DFT results

Calculations on TlTbTe2 (space group R-3m) with HSE yield an intrinsic carrier conc. (T = 600 K) of 4.9e+15 cm⁻³ and an intrinsic carrier conc. (T = 900 K) of 1.9e+17 cm⁻³.
With HSE06 + SOC, we obtain for BaSn2O3 (space group Imma) an intrinsic carrier conc. (T = 600 K) of 2.6e+14 cm⁻³ and an intrinsic carrier conc. (T = 900 K) of 3.1e+16 cm⁻³.
Calculations on RbMo3Se3 (space group P63/m) with HSE06 + SOC yield an intrinsic carrier conc. (T = 300 K) of 3.5e+19 cm⁻³, an intrinsic carrier conc. (T = 600 K) of 5.5e+19 cm⁻³ and an intrinsic carrier conc. (T = 900 K) of 7.7e+19 cm⁻³.
With r²SCAN + SOC, we obtain for antifluorite Mg2Sn (remark: The undoped crystal's own electrons and holes change the coefficient by 10 μV/K or more up to 10¹⁹ per cm³ at 300 K, up to 10²⁰ at 600 K and up to 10²⁰ at 900 K, and the second set's often at heavier doping and lower temperature too. Those values, of which some even have their sign reversed, hang on the gap, and on giving electrons and holes the same relaxation time. r2SCAN usually makes a gap too narrow. HSE06 gives these bands a gap of 0.03 eV) an intrinsic carrier conc. (T = 300 K) of 4.2e+18 cm⁻³, an intrinsic carrier conc. (T = 600 K) of 2e+19 cm⁻³ and an intrinsic carrier conc. (T = 900 K) of 5e+19 cm⁻³.